DFT results

When rubidium lanthanum bromide (Rb3LaBr6) in R-3c, no. 167 is calculated with r²SCAN+rVV10, the magnetic moment is 0.00 μ_B/atom.
When barium lutetium oxide (Ba2Lu2O5) in Pbam, no. 55 is calculated with HSE06 hybrid DFT, the magnetic moment is 0.00 μ_B/atom.
We ran r²SCAN+rVV10 on barium mercury cadmium phosphide (Ba3HgCd5P6) in P31m, no. 157 and found that its magnetic moment is 0.00 μ_B/atom.
We ran r2SCAN meta-GGA on lithium chromium hydride (Li3CrH5) in Cm, no. 8 and found that its magnetic moment is 0.00 μ_B/atom.
When lithium palladium ruthenium fluoride (LiPdRuF6) in P312, no. 149 is calculated with r²SCAN+rVV10, the magnetic moment is 0.00 μ_B/atom.
We ran r2SCAN meta-GGA on Ca2AlAsS2 in R3m, no. 160 and found that its magnetic moment is 0.00 μ_B/atom.
When rock-salt neptunium monophosphide is calculated with r²SCAN+rVV10, the magnetic moment is 1.93 μ_B/atom.
We ran r2SCAN meta-GGA on Li6OF4 in C2/m, no. 12 and found that its magnetic moment is 0.00 μ_B/atom.
We ran GGA-PBE on LuVGe in I4/mmm and found that its magnetic moment is 0.09 μ_B/atom.
When cesium auride in Pnma, no. 62 is calculated with r2SCAN meta-GGA, the magnetic moment is 0.00 μ_B/atom.
We ran r2SCAN meta-GGA on Sc2Ir5BeB2 in P4/mbm and found that its magnetic moment is 0.00 μ_B/atom.
When cesium neptunium oxide (CsNp2O7) in P4mm, no. 99 is calculated with r2SCAN meta-GGA, the magnetic moment is 0.00 μ_B/atom.
We ran r2SCAN meta-GGA on the Fe-Pd-Pt compound FePdPt in P4/mmm, no. 123 and found that its magnetic moment is 1.34 μ_B/atom.
We ran r2SCAN meta-GGA on CrBrCl in Pmn2_1, no. 31 and found that its magnetic moment is 1.33 μ_B/atom.
When K2Ni4GeP3 in Pm, no. 6 is calculated with r²SCAN+rVV10, the magnetic moment is 0.00 μ_B/atom.
When KCu4Cl5 in I-4 is calculated with r2SCAN meta-GGA, the magnetic moment is 0.00 μ_B/atom.